First-principles data

formula; system; method; remark; binding energy Eb (positive if bound) for (Na_Zn-H_i)^0 formed from Na_Zn^-1 + H_i^+1 [eV]
B4 ZnO; H_i–Na_Zn; HSE06; a level of Na_Zn may be missing; 0.98